Sr2Ca3Ga4 in P21/c was studied in DFT (r2SCAN), where its stiffness matrix element C11 equals 54.3 GPa, its stiffness matrix element C12 equals 24.8 GPa, its stiffness matrix element C13 equals 24.1 GPa, its stiffness matrix element C22 equals 47.9 GPa, its stiffness matrix element C23 equals 24.2 GPa and its stiffness matrix element C33 equals 30.8 GPa. Cu3Ni2Y2 in C2/m was studied in DFT (r2SCAN), where its stiffness matrix element C11 equals 162 GPa, its stiffness matrix element C12 equals 76.8 GPa, its stiffness matrix element C13 equals 61.8 GPa, its stiffness matrix element C22 equals 155 GPa, its stiffness matrix element C23 equals 102 GPa and its stiffness matrix element C33 equals 153 GPa. Within r2SCAN+U, NiO8RuSr4 in Cmmm is found to have a stiffness matrix element C11 of 223 GPa, a stiffness matrix element C12 of 73.8 GPa, a stiffness matrix element C13 of 85.2 GPa, a stiffness matrix element C22 of 234 GPa, a stiffness matrix element C23 of 71.2 GPa and a stiffness matrix element C33 of 222 GPa. C6H8O4Zn in P-1 was studied in r2SCAN+rVV10, where its stiffness matrix element C11 equals 48.4 GPa, its stiffness matrix element C12 equals 17.1 GPa, its stiffness matrix element C13 equals 12.7 GPa, its stiffness matrix element C22 equals 46.0 GPa, its stiffness matrix element C23 equals 10.0 GPa and its stiffness matrix element C33 equals 31.7 GPa. BaMgPdSn2 in P4/nmm was studied in DFT (r2SCAN), where its stiffness matrix element C11 equals 98.6 GPa, its stiffness matrix element C12 equals 24.3 GPa, its stiffness matrix element C13 equals 42.9 GPa, its stiffness matrix element C33 equals 86.8 GPa, its stiffness matrix element C44 equals 36.2 GPa and its stiffness matrix element C66 equals 25.5 GPa. Within DFT (r2SCAN), As2La4O4S5 in P1 is found to have a stiffness matrix element C44 of 17.1 GPa, a stiffness matrix element C55 of 13.5 GPa, a stiffness matrix element C66 of 42.9 GPa, a stiffness matrix element C14 of 7.2 GPa, a stiffness matrix element C15 of -4.6 GPa and a stiffness matrix element C16 of -8.4 GPa. Within r2SCAN+rVV10, C9H5N3S in P-1 is found to have a stiffness matrix element C44 of 10.4 GPa, a stiffness matrix element C55 of 6.2 GPa, a stiffness matrix element C66 of 4.5 GPa, a stiffness matrix element C14 of 3.2 GPa, a stiffness matrix element C15 of -0.4 GPa and a stiffness matrix element C16 of 0.3 GPa. IrSi2Zr in Cmcm was studied in DFT (r2SCAN), where its stiffness matrix element C44 equals 53.4 GPa, its stiffness matrix element C55 equals 63.7 GPa and its stiffness matrix element C66 equals 68.5 GPa.